Computed values

Formula & Space group & Case & Functional & Remark & Result \\
\hline
SiC & F-43m & slip by 1/6[11-2] on (111), in the glide set, under 3% tensile strain along the plane's normal, counting the work against that constant stress & PBEsol on r2SCAN geometries & not checked against measurements & γ$_{us}$ (normal relaxation only) 2687 mJ/m²; γ-surface energy at the full slip vector, atoms relaxed only perpendicular to the slip plane -26.7 mJ/m² \\
TiN & Fm-3m & γ-line for a rigid shift of 1/2[1-10] on the (110) plane, 3% tensile strain normal to the plane, including the work done against the constant normal stress & PBEsol on r2SCAN geometries & not checked against measurements & γ$_{us}$ (normal relaxation only) 1001 mJ/m² \\